According to PBE0-D3(BJ) on r²SCAN+rVV10 geometries, the reaction La-O + HCl → La-Cl + H-O of one molecule with one La-O bond in La2Hf2O7 (amorphous) (at one 2.55 Å bond picked as typical, with the attacked La bonded to 8 O, and the leaving O to 1 Hf and 3 La at angles of 101°, 111° and 115° to the bond) (remark: a learned potential made the glass; the molecule falls apart with no barrier; the attacked bond doesn't fully break) has a calculated Γ-point band gap of the product supercell of 6.03 eV. At the PBEsol on HSE06 geometries level, ruthenium replacing aluminum in wurtzite AlN (P63mc, No. 186) (charge -1, spin 1, about C3v symmetry, nucleus: Al with 4 N at 1.86 to 1.93 Å, 3.21 Å from the atom with the most spin, mean of 3 alike) (remark: the ground state is unsure) shows an e²qQ/h of ²⁷Al of 4.54 MHz and a Voronoi spin population of the atom of 0.004 electrons.